r2SCAN on HSE06 geometries gives Y on Hf's site next to interstitial H in HfO2 (Pca21) (charge +1, spin 1/2, about C1 symmetry, nucleus: O with 2 Hf at 2.10 to 2.15 Å, 1 O at 2.36 Å and 1 Y at 2.39 Å, with the most spin) (remark: the electron may be partly the host's own) a ¹⁷O quadrupolar coupling constant CQ of -9.06 MHz and a spin density integrated over the atom's Voronoi cell of 0.553 electrons.
HSE06 hybrid DFT predicts that Co on C's site in C (Fd-3m) (charge -2, spin 3/2, about Td symmetry, nucleus: C with 4 C at 1.54 to 1.56 Å, 2.95 Å from the atom with the most spin, mean of 12 alike) has a ¹³C isotropic hyperfine parameter a_iso of 2.26 MHz, an anisotropic ¹³C HFC A_aniso (A∥ = A_iso + 2A_aniso) of 0.54 MHz, a spin density integrated over the atom's Voronoi cell of 0.009 electrons, a PAW-sphere s spin population of the atom of 0.001 electrons and a spin-up minus spin-down p occupation in the atom's PAW sphere of 0.005 electrons.
HSE06 on r2SCAN geometries gives an O atom (bonded to 2 In and 2 Zn at 1.99 to 2.14 Å) in In-Zn-O in the amorphous phase (In:Zn at. ratio 1:2) (non-defective cell, melt-quench realization 6) (remark: such values missed their lab check; a learned potential made the glass) an electric quadrupole coupling constant C_Q of the O-17 nucleus of -2.68 MHz.
rev-vdW-DF2 predicts that Ru(C6H6)(chd) adsorbed on Al-terminated RuAl(100) precovered with 16.1 H per nm² (1.61 nm² cell, chd: 1,3-cyclohexadiene) (remark: this method missed its lab check on clean surfaces; it binds differently on the clean surface) has a shift in adsorption energy vs. the clean surface (positive if weaker) of -1.09 eV.
r2SCAN+rVV10 predicts that La in place of Hf at the 180° domain wall on (010) in polar orthorhombic (Pca21) HfO2 (with the tetragonal pattern kept and the polar layers in register, at -2% biaxial strain across the polar axis, charge -1, defect at (0, 0, 0) of the non-polar parent's cell, one defect per 52 Å² of wall) (remark: not checked against measurements; uncorrected for its images' field, which can attract the wall) has an energy difference between the two domains (absolute value) of 0.000 eV.
ωB97M-V//ωB97X-D3(BJ) gives the product-side complex on the gas-phase pathway from Si(OCH3)3(CH2CH2CH3) + SiCl(OSiH3)3 to SiCl(OCH3)2(CH2CH2CH3) + Si(OCH3)(OSiH3)3 (singlet; second reactant: a molecular model of a chloride; surface modeled: silica) (remark: not checked against measurements) a H_rel (298 K, separated reactants as zero) of -48.5 kJ mol⁻¹.
HSE06 on r2SCAN geometries gives N-doped InAs (F-43m, 5.6×10²⁰ cm⁻³, 3.12% of As sites substituted) (ordered neutral dopants, r2SCAN+rVV10 lattice parameters of the pristine host, spin-orbit coupling neglected) (remark: not checked against measurements) a CB group velocity divided by that of the pristine host, corrected for supercell folding and taken at the level one electron per impurity atom would reach of 0.95, a retained spectral weight (unfolded conduction band, at the level for 1 electron/dopant) of 76 %, a contribution of nitrogen orbitals to the conduction band at the hypothetical Fermi surface for one electron per dopant of 2.0 % and a contribution of the replaced host atom to the conduction band before doping, at the Fermi level for one electron per dopant of 1.2 %.
BEEF-vdW + harmonic transition-state theory on rescaled rev-vdW-DF2 geometries and vibrations gives subsurface O migration toward the (10-10) surface of Ru (adsorbate density 4.3 O nm⁻² (3/cell), subsurface-to-surface path of the weakest-bound atom between its lowest-energy sites, initial depth up to 2.15 Å, remaining adsorbates on the surface) (remark: not checked against measurements; rough, as the saddle is mainly a motion of other atoms; the saddle leads to a state with another adatom moved; almost no barrier, so only a formal rate) a log₁₀ rate constant (s⁻¹) at 200 °C of 13.0, a log₁₀ rate constant (s⁻¹) at 300 °C of 13.1 and a log₁₀ rate constant (s⁻¹) at 400 °C of 13.1.
HSE06 hybrid DFT gives N on O's site next to a vacancy of Al in theta-Al2O3 (C2/m) (charge -1, spin 1/2, on the Al site with 4 O at a mean 1.77 Å and the O site with 3 Al at a mean 1.79 Å, about C1 symmetry, nucleus: O with 4 Al at 1.90 to 1.95 Å, 2.59 Å from the atom with the most spin) (remark: this charge is never the stable one) an isotropic hyperfine interaction with the oxygen-17 nucleus of -9.02 MHz, an anisotropic ¹⁷O hyperfine coupling constant b (A∥ = a + 2b) of -3.38 MHz, a ¹⁷O quadrupolar coupling constant CQ of 2.74 MHz, a η of 0.64, a spin density integrated over the atom's Voronoi cell of 0.018 electrons and a PAW-sphere s spin population of the atom of 0.001 electrons.
PBEsol at r2SCAN's lattice gives N_O–Y_Zr in monoclinic ZrO2 (P2_1/c) (charge +3, at a 3-fold site of O, C1 symmetry, local vibrational mode: the 2nd highest of 2, an asymmetric O-N-O stretch) (remark: its lab check passed, but had no case like this) an ω_harm of 943 1/cm.
RPBE ΔSCF on r2SCAN+rVV10 geometries gives a C atom (in C10H9Co2O4; bonded to C, and to 3 Ir of the surface) of reacted dicobalt hexacarbonyl tert-butylacetylene (split into C10H9Co2O4 (on Ir), 2 × CO (on Ir) and H (on Ir)) on clean Ir(111) (surface coverage 0.63 nm⁻²) (remark: not checked against measurements; other products may be lower) a core-level C 1s binding-energy shift (relative to C bonded to H, C and 2 Co in gaseous CCTBA, after adding the adsorbate-free surface's work function) of -0.55 eV.
rev-vdW-DF2 predicts that gaseous In2(C12H27O4Si)2(Me)4 (C12H27O4Si has SMILES CC(C)(C)O[Si]([O-])(OC(C)(C)C)OC(C)(C)C) (from the crystal with space group Pnn2, 2 formula units per primitive cell, hypothetical packing copied from the Al analogue) has a net dipole moment of 0.89 D, an In-O bond length (avg.) of 2.238 Å and an In-C bond length (avg.) of 2.160 Å.
r2SCAN+rVV10 gives the added Zr atom (originally bonded to 6 F) carrying 2 N2H4 on β-ZrF4(100) with one added ZrF4 unit (1.54 nm² cell) (remark: a state may be metastable) an atoms-in-molecules (AIM) Bader charge of Zr of 2.77 e, a total Bader charge on the ligands of 0.39 e, an outward displacement of the Zr atom of 0.03 Å, a shortest bond distance from the Zr atom to the surface of 2.05 Å and a number of remaining Zr–surface bonds of 4.
GGA-PBEsol gives a (101) superlattice of rutile TiO2 and GeO2 (2 and 2 cation planes in turn, stress-free, space group P21/c, the ideal rutile cell's axes, single domain at 0 K and fixed strain) (remark: the same calculation in r2SCAN+rVV10 missed its lab check; undoped rutile TiO2 comes out much too soft) a mean static dielectric constant ε0 of 31.1, a static k value (out of plane) of 25.3, an εa(0) of 29.4, a total (electronic + ionic) dielectric constant along b of 39.2 and a static dielectric tensor component εcc of 24.9.
HSE06-D3(BJ)//r2SCAN+rVV10 with a ωB97M-V cluster correction predicts that the etch step (*Si)2SiCl2 + Cl(g) → (*Si)SiCl3 + *Si• (Cl• breaking the Si-Si back bond; once the site has reacted with 1 Cl2) on Si0.5Ge0.5(100)-2×1 capped with one Cl per dimer atom (one Si whose initial neighbour distances are Cl 2.04, Cl 2.06, Si 2.33, Si 2.34 Å, in a 1.22 nm² cell) (remark: not checked against measurements; includes the strain of a crowded layer; one random arrangement of the alloy; without the halogen atom's spin-orbit coupling) has an adsorption energy before reaction (negative if bound) of -0.25 eV.
r2SCAN+rVV10 predicts that the reaction Si-O + CH3OH → Si-OCH3 + H-O of one molecule with one Si-O bond in La2Si2O7 in non-crystalline form (at one 1.62 Å bond picked for a low transition state, with the attacked Si bonded to 4 O, and the leaving O to 1 Si and 2 La at angles of 85° and 125° to the bond, with the molecule beside it, before it reacts) (remark: a learned potential made the glass; other bonds change too) has a Si···O separation of the attacked centre and the leaving atom of 1.62 Å, a Si···O separation of the attacked centre and the guest molecule's O of 3.62 Å, a distance between the O of the molecule and the transferred H of 1.01 Å and an O(leaving)–H(transferred) distance of 4.96 Å.
LAK on r2SCAN geometries predicts that MgZnO2 (Pmc21) with Si on 6.25% of the Zn sites (1.3×10²¹ cm⁻³) (ordered alloy, periodic array of neutral dopants, at the undoped r2SCAN lattice, no spin-orbit coupling) (remark: the same calculation in HSE06 missed its lab check) has a calculated Eg(doped) − Eg(undoped), taken between host-like band edges of -0.107 eV.
r2SCAN meta-GGA gives magnesium at the coincidence-lattice interface of molybdenum (110) with the nitrogen-terminated (0001) face of WC-type TaN (substitutional at the Mo site under greatest compression, 1.05 nm² per solute, 15:14 supercell matching, rotation 0.4°, in-plane strain in TaN of 1.4% and -0.7%) (remark: not checked against measurements; an idealized interface, with no sites tried inside the TaN) a solute binding energy relative to a substitutional site in bulk Mo, negative if bound of -0.67 eV.
HSE06 on r2SCAN+rVV10 geometries predicts that wurtzite ZnS with Cd on 50% of the cation sites (stress-free, one quasi-random Zn24Cd24S48 cell, uniform polarization reversal through the layered hexagonal structure) has a calculated band-gap energy (at the transition state) of 2.42 eV.
harmonic transition-state theory on rev-vdW-DF2 gives the splitting of surface-bound Ni(CH2CHCH2)2 into surface-bound Ni(CH2CHCH2)(CH2CHCH) and one hydrogen adatom on the nickel/silicon-terminated (010) face of NiSi (b the shortest axis, c the longest) (remark: this method missed its lab check on barriers) a log10 of the forward rate coefficient in s⁻¹ at 200 °C of 3.7, a log10 of the forward rate coefficient in s⁻¹ at 300 °C of 5.4, a log10 of the forward rate coefficient in s⁻¹ at 400 °C of 6.7, a log10 of the reverse rate constant in s⁻¹ at 300 °C, per site at unit coverages of 3.9 and a log10 of the reactive sticking probability at 300 °C of 0.0.
r2SCAN+rVV10 gives the reaction Zn(C2H5)2(g) → ZnC2H5* + C2H5* (dissociative adsorption; ZnC2H5 goes to the As atom and C2H5 to the Ga atom) at two bonded surface atoms (bare Ga and bare As) on clean GaAs(111)A-2×2 (1.66 nm² cell) (remark: this method missed its lab check on barriers; no saddle was found; the barrier from the intact adsorbed state is unknown) a forward barrier from the beginning of the reaction path of 0.00 eV.
BEEF-vdW on rev-vdW-DF2 geometries predicts that an ordered monolayer of the thiol C10H5F17S (R-SH → RS* + H*, R = 1H,1H,2H,2H-perfluorodecyl, H* on a surface anion) on bare hexagonal La2O3(0001) (3.74 molecules per nm², 2 per cell) (remark: this kind of calculation missed its lab check; such changes were mostly too negative; includes a rearrangement of the surface) has a vacuum level shift ΔE_vac on coating, excluding band bending of 1.44 eV.
PBEsol on r2SCAN geometries predicts that Mn_Zr in ZrSi2 (Cmcm) (remark: not checked against measurements) has a defect formation energy of dissolved Mn, chemical potentials fixed by bulk Mn and bulk Zr of 3.00 eV.
r2SCAN meta-GGA predicts that Ti2AlC (P63/mmc) (MAX-phase structure, in shear on (0001) along [2-1-10], other stresses relaxed) has a volume strain εV under 15.8% applied shear strain of 1.7 % and a volume strain εV under 17.5% applied shear strain of 1.9 %.
rev-vdW-DF2 predicts that SiN(CH3)2* on CsCl-structured RuSi(110), Ru/Si-terminated, precovered with 6.2 C nm⁻² (supercell area of 0.97 nm²) (remark: this method missed its lab check on clean surfaces; the surface itself rearranges; the layer rearranges into a higher form than its reference, and a lower one may exist; an adsorbed state may be short-lived; may include a further rebuilding of the surface) has an energy of formation from CH4(g), NH3(g), SiH4(g) and H2(g) of 1.20 eV and a shift in adsorption energy vs. the clean surface (positive if weaker) of 0.86 eV.
PBE0-D3(BJ)/SMD//B3LYP-D4 predicts that the wet-etch step in which H3PO4 in water breaks the Al-P bond of the AlP cluster model AlCl2(H2O)-PH2 (with 3 extra explicit water molecules and 1 M etchant, route where the new group first attaches to the metal) (remark: this method missed its lab check; includes the metal's uptake of water; the metal may hold too few waters) has a ΔG of the product complex vs. separated reactants (25 °C) of -98.7 kJ mol⁻¹.
r2SCAN meta-GGA predicts that La_Zr–Y_Hf in ordered Hf0.5Zr0.5O2 (Pc) (polar orthorhombic phase, Hf and Zr in alternate (001) planes, charge 0, atom: Y with 7 O at 2.20 to 2.34 Å, part of the defect) has a ground-state Bader charge of Y of 2.23 e.
LAK on r2SCAN geometries gives a Zn atom (with a share of the trapped electrons; neighbours O at 1.93, 2.01 and 2.05 Å; nearest metal Ga at 2.50 Å; 2.74 Å from the defect) at interstitial H (charge -1; as a hydroxyl; nearest metals Zn at 2.4 Å, Zn at 2.4 Å, Zn at 2.6 Å, Zn at 2.7 Å and Zn at 3.2 Å) in amorphous Ga-Zn oxide (Ga:Zn = 1:1) (remark: such values missed their lab check; a learned potential made the glass; metals trap two of the electrons; includes a lasting rearrangement of the glass) a ⁶⁷Zn quadrupolar coupling constant C_Q of 16.8 MHz and a quadrupole asymmetry parameter η of 0.61.
r2SCAN meta-GGA predicts that Li_Ga in ordered Ga0.25Al0.75P (P-43m) (chemically ordered alloy) (remark: the spin is unsure) has a number of unpaired spins in charge state +4 of 0.0, a number of unpaired spins in charge state 0 of 2, a number of unpaired spins in charge state -1 of 1 and a number of unpaired spins in charge state -2 of 0.0.
HSE06-D3(BJ)//r2SCAN+rVV10 predicts that the reaction N-H* + In(acac)3 → N-In(acac)2* + Hacac (first ligand exchange) on β-Si3N4(0001) slab with 6.0 NH2 and 6.0 NH surface sites per nm² (cell area 1.50 nm²) (remark: not checked against measurements) has a reactant adsorption energy (negative if bound) of -1.38 eV, an energy of the separated products relative to the separated reactants of 0.25 eV, an E_rxn at the preferred site among those considered (non-interacting reactants to non-interacting products) of -0.08 eV, an energy of reaction with all products still adsorbed, relative to the isolated reactants of -0.32 eV and an energy cost of releasing the product molecule from the surface into the gas phase of 0.57 eV.
rev-vdW-DF2 gives SiF3N(CH3)2* on Co/Si-terminated CoSi2(110) (remark: this method missed its lab check) an adsorption energy, with more negative values meaning stronger binding of -0.58 eV and an E_form relative to CH4, NH3, SiH4, HF and H2 gases of -3.15 eV.
GGA-PBEsol gives a perovskite superlattice with SrTiO3 and CaTiO3 layered parallel to the (001) plane (period of 1 and 3 cation planes, no applied stress, Pmc21, pseudocubic lattice vectors with a ≤ b) (remark: not checked against measurements; omits the quantum motion that keeps real SrTiO3 non-polar) a mean polar off-centring of titanium along the a axis of 0.005 Å, an average polar displacement of Ti along b of 0.005 Å, an average polar displacement of Ti along c of 0.000 Å and a polarization estimated from nominal ionic charges of 0.1 μC/cm2.